{"formula": "YWN2", "sg": "Pnma", "xc": "PBEsol", "formation energy per atom [eV/atom]": -1.27}